Computed values

## Ge1 Si1 Ta1 in #43
r²SCAN results
energy of formation: -0.26 eV per atom